DFT results

Compound & Space group & System & Functional & Remark & Result \\
\hline
Ge & Fd-3m & under a constant hydrostatic tension of 2 GPa, in tension along [100], other stresses relaxed, stress and strain counted from the hydrostatic state & DFT (r2SCAN) & - & lateral strain ε$_{lat}$ normal to the plane containing the load axis and [010] at 15% longitudinal tensile strain -2.1 %; lateral strain ε$_{lat}$ normal to the plane containing the load axis and [010] at 17.5% longitudinal tensile strain -2.3 %; lateral strain ε$_{lat}$ normal to the plane containing the load axis and [010] at 20% longitudinal tensile strain -2.5 %; lateral strain ε$_{lat}$ normal to the plane containing the load axis and [010] at 22.5% longitudinal tensile strain -2.8 %; lateral strain ε$_{lat}$ normal to the plane containing the load axis and [010] at 25% longitudinal tensile strain -2.9 %; lateral strain ε$_{lat}$ normal to the plane containing the load axis and [010] at 27.5% longitudinal tensile strain -3.3 % \\
Cu & Fm-3m & cleavage through a sheet of Pt on Cu sites in the (111) plane, 4.52 Pt per nm² or 1 per 4 primitive cells of the plane, neutral cell, cut between atomic planes 2.06 Å apart & RPBE on rescaled r²SCAN geometries & not checked against measurements & change in unrelaxed cleavage energy per Pt atom with respect to the pristine crystal -0.03 eV; ideal cleavage strength (rigid separation, estimated at the opening where the r2SCAN stress peaks) 18.1 GPa; estimated change in peak cohesive stress (σ$_{max}$ − σ$_{max}$,pure)/σ$_{max}$,pure at the r2SCAN peak-traction opening 4.5 % \\
Ga-Zn-O in the amorphous phase (Ga:Zn at. ratio 5:1) & - & Ga atom (bonded to 5 O at 1.77 to 2.15 Å), quenched structure 1, no defects & DFT (r2SCAN) & such values missed their lab check; a learned potential made the glass & ⁷¹Ga C_Q 20.3 MHz; quadrupole asymmetry parameter η 0.78 \\
parallel bilayer of PtS2 on H-MoTe2 midway between AbA BcA and AbA CaB stacking & - & atomic planes listed from the bottom, A/B/C for anions, layers strained to share one in-plane unit cell & r²SCAN+rVV10 & not checked against measurements & total energy minus that of the AbA BcA-stacked structure 29.99 meV per unit cell; vertical separation between the closest atomic planes of neighboring layers 3.359 Å; electrostatic potential difference (vacuum above minus vacuum below) -251.5 mV \\
Mo(C$_6$H$_6$)(CO)$_2$* dissociation into Mo(C$_6$H$_6$)(CO)* and CO* on Mo(110) & - & - & RPBE//rev-vdW-DF2 & the saddle has no imaginary mode on a rigid slab; the barrier may be too low, as DFT didn't follow the whole path & forward activation barrier from the adsorbed reactant 0.57 eV \\
H interstitial in amorphous In-Ga-Zn-O (In:Ga:Zn = 1:3:2) & - & 168-atom supercell, sample 7 & HSE06 (relaxed in HSE06) + transition-state theory with r²SCAN prefactors & a learned potential made the glass; the activation energy is too high, to judge by measurements & log10 D (cm²/s) at 100 °C, q = +1 -16.3; log10 D (cm²/s) at 200 °C, q = +1 -13.2; log10 D (cm²/s) at 300 °C, q = +1 -11.2; log10 D (cm²/s) at 400 °C, q = +1 -9.9 \\
Si (silicon) & - & interstitial titanium ($\mathrm{Ti_{i}}$) diffusion, path: the lowest for long-range travel, charge +1 & DFT-PBEsol & the same calculation in r2SCAN missed its lab check & migration volume (positive if pressure raises the barrier) 9.1 Å3; rate of change of the diffusion barrier with equibiaxial tensile strain in the (001) plane, lowest value over orientations -72 meV/%; dE_m/dε for in-plane biaxial strain, (001) plane (ε > 0 in tension, max. over orientations) -60 meV/%; smallest signed change in migration barrier per unit tensile strain over all orientations, uniaxial stress along [110] -70 meV/%; (∂E$_m$/∂ε)_max over orientations, uniaxial stress along [110], tension positive 3 meV/% \\
Sr-Ge co-doped wurtzite AlN with 12.5% Sr and 12.5% Ge on the cation sites & - & fully relaxed Al$_{36}$Sr$_6$Ge$_6$N$_{48}$ supercell, one special quasi-random structure & DFT-PBEsol & the same calculation in r2SCAN+rVV10 missed its lab check & thickness-extensional coupling factor squared, k_t² 5.0 % \\